F diffusion into the Rh(100) surface, θ_F = 10.4 nm⁻² (6 atoms/cell), least-bound adatom, IS: lowest on-surface minimum, FS: lowest subsurface minimum at depth ≤ 2.15 Å, rest of the adlayer still adsorbed
functional: RPBE + harmonic transition-state theory on rescaled rev-vdW-DF2 geometries and vibrations
remark: not checked against measurements; rough, as the saddle is mainly a motion of other atoms; the saddle leads to a state with another adatom moved
log₁₀(k/s⁻¹) at 200 °C: -14.7
log₁₀(k/s⁻¹) at 300 °C: -9.9
log₁₀(k/s⁻¹) at 400 °C: -6.5

inward diffusion of N at the stepped Mo(321) surface, the most weakly bound atom of an adsorbed layer of 10.8 N atoms/nm² (6 per cell), with the others left on the surface, from its most stable site on the surface to that up to 2.15 Å deep
functional: RPBE + harmonic transition-state theory on rescaled rev-vdW-DF2 geometries and vibrations
remark: not checked against measurements; a whole plane shifted sideways, so it may depend on the slab's size
log₁₀(k/s⁻¹) at 200 °C: -8.2
log₁₀(k/s⁻¹) at 300 °C: -4.5
log₁₀(k/s⁻¹) at 400 °C: -1.9